Simulation summary

r²SCAN predicts that Fe2NiCuN (P4/mmm, #123) has an electronic density of states at the Fermi level N(EF) of 0.63 per eV per atom.